First-principles data

B–O bond scission of BO* to B* + O* over Mo(110) by optB88-vdW//rev-vdW-DF2 (remark: not checked against measurements) -> reaction energy (each species adsorbed separately) -0.21 eV
c-[C(CH3)(O)CHCHCHCH]* → CH3C(O)CHCHCHCH* on Rh(111) by rev-vdW-DF2 (remark: not checked against measurements) -> reaction energy (each species adsorbed separately) -0.39 eV
splitting of adsorbed SiH3Cl into adsorbed SiH3 and one chlorine adatom on the silicon-terminated (210) face of TiSi (axis lengths b < c < a) by r2SCAN+rVV10//rev-vdW-DF2 (remark: not checked against measurements) -> reaction energy (each species adsorbed separately) -0.24 eV
the reaction SiH2Br* → SiHBr* + H* on Si-terminated NbSi2(10-12) by RPBE//rev-vdW-DF2 (remark: not checked against measurements) -> reaction energy (each species adsorbed separately) -0.34 eV
Langmuir–Hinshelwood step ZnBr(a) + H(a) → Zn(a) + HBr(a) on the (110) face of W by optB88-vdW//rev-vdW-DF2 (remark: this method puts whole depositions too far uphill) -> reaction energy (each species adsorbed separately) 1.98 eV
CHC* dissociation into CH* and C* on Ru(10-11) by optB88-vdW//rev-vdW-DF2 (remark: not checked against measurements) -> reaction energy (each species adsorbed separately) -0.97 eV
SiO2 (amorphous, Si-CH3 surface density 4.1/nm²), reaction MoOCl4 → MoOCl3* + Cl* (opening one of the surface's Si-O bonds), 1.45 nm² supercell by r2SCAN+rVV10 (remark: not checked against measurements; may include the release of crowding strain; one patch of a glass that a learned potential made; the slab may have a lower form) -> reaction energy (from the separated reactants to the adsorbed products) 0.37 eV
SiI3N(CH3)2* dissociation into SiI2N(CH3)2* and I* on the Si-terminated C49-TiSi2(021) surface (a < c < b) by r2SCAN+rVV10//rev-vdW-DF2 (remark: not checked against measurements) -> reaction energy (each species adsorbed separately) -1.83 eV
otherwise clean Si(001)-2×1, strained by −1.5% in its plane, reaction BH2* → BH* + H* (decomposition of an adsorbed fragment; the group's H moves to a surface Si atom that is three or more bonds from its site, and its B atom bonds to a surface Si atom that is two bonds from its site) at the two atoms of one dimer (Si-BH2 and Si-H), 2.29 nm² cell by rev-vdW-DF2//r2SCAN+rVV10 (remark: not checked against measurements; a state with two lone dangling bonds may have a lower, spin-polarized form; the initial surface has a lower form; the surface rearranged as it relaxed) -> reaction energy -0.55 eV
silicon-rich amorphous SiN:H containing 13 at.% hydrogen (modeled as Si52N56H16), reaction Si-H + H2O → Si-OH + H2 of one molecule with one Si-H bond, lowest value found among bonds of this type by r2SCAN+rVV10 (remark: this method missed its lab check on reaction energies; the glass is a bond-switching model) -> reaction energy (from the free gas and the empty glass, with the by-product removed to the gas, negative if favourable) -1.37 eV
amorphous Al2O3 with 7.2 OH per nm², reaction O-H* + Mo(NtBu)2(NMe2)2 → O-Mo(NtBu)2(NMe2)* + HNMe2 (Mo(NtBu)2(NMe2)2 = bis(tert-butylimido)bis(dimethylamido)molybdenum) at a full inhibitor layer of ethanol (bound by EtOH + OH* → C2H5O* + H2O; 5.4 per nm²), 1.11 nm² cell by optB88-vdW//r2SCAN+rVV10 (remark: not checked against measurements; a surface atom is drawn up, over an unknown barrier; one patch of a glass that a learned potential made; the slab has a lower form) -> reaction energy (from the separated reactants to the adsorbed products) 0.69 eV
bare Cu(111) slab, reaction MoCl5 → MoCl4* + Cl* at a full inhibitor layer of butylphosphonic acid (bound by BuPO3H2 → PC4H10O3* + ½ H2; 5.4 per nm²), less one molecule per cell,, 1.48 nm² supercell by rev-vdW-DF2//r2SCAN+rVV10 (remark: not checked against measurements; the inhibitors move aside, over an unknown barrier; the reference layer relaxed to a lower form) -> reaction energy (from the separated reactants to the adsorbed products) -0.64 eV
reaction Al(EtCp)(CH3)* → Al(CH3)* + (EtCp)* on Al/Co-terminated CoAl(110) by optB88-vdW//rev-vdW-DF2 (remark: this method puts whole depositions too far uphill) -> reaction energy (each species adsorbed separately) -0.04 eV
the reaction Ir(cod)(Cp)* + O* → Ir(cod)* + cyclo[CH(O)CHCHCHCH]* on Ir(111), cod: 1,5-cyclooctadiene by RPBE//rev-vdW-DF2 (remark: this method puts whole depositions too far uphill) -> reaction energy (each species adsorbed separately) -1.82 eV
amorphous HfO2 with 6.7 OH per nm², reaction O-H* + HfCp2Cl2 → O-Hf(C5H5)2Cl* + HCl (HfCp2Cl2 = dichlorobis(cyclopentadienyl)hafnium) at a full inhibitor layer of aniline (bound by aniline + OH* → C6H6N* + H2O; 4.2 per nm²), less one molecule per cell,, 1.19 nm² cell by rev-vdW-DF2//r2SCAN+rVV10 (remark: not checked against measurements; a surface atom is drawn up, over an unknown barrier; one patch of a glass that a learned potential made) -> reaction energy (from the separated reactants to the separated products) 1.61 eV
CH2NH2* → CH2* + NH2* on Si-terminated RhSi(011) (MnP-type, b < a < c) by r2SCAN+rVV10//rev-vdW-DF2 (remark: not checked against measurements) -> reaction energy (each species adsorbed separately) -0.48 eV